Simulation summary

At the r²SCAN level, Cs3Bi2I6Cl3 (P-3m1, #164) shows a density of 4.59 g/cm³ and an energy above competing phases of 13 meV/atom.
At the r²SCAN level, CoTcO3 (C2/c) shows a net magnetic moment of 0.00 μB per atom.
At the r2SCAN+rVV10 level, PbSc2O4 (Pmmn) shows a net magnetic moment of 0.00 μB per atom.
According to r2SCAN+rVV10, GdPtZn2Ga2 (Cmcm, #63) has a volume of 17.6 Å³ per atom.
According to PBE, Cs3OCl (Pnma, #62) has a density of 4.07 g/cm³, an energy above competing phases of 0 meV/atom and a cohesive energy of 2.73 eV/atom.
According to HSE06, PbFCl-type CaBrF has a computed band gap of 6.49 eV.
At the r2SCAN+rVV10 level, NaCl·H2O (Pmma, #51) shows a net magnetic moment of 0.00 μB per atom.
At the spin-polarised G₀W₀@HSE06 level, CdCrF6 (R-3) shows a margin from the conduction edge up to the lowest empty d level by G0W0 from HSE06 of 0.00 eV.